{"formula": "ScAlN₂", "sg": "P-4m2", "xc": "RPA@r2SCAN", "E_mix (ref. AlN and ScN, both F-43m) [meV/atom]": 116.5}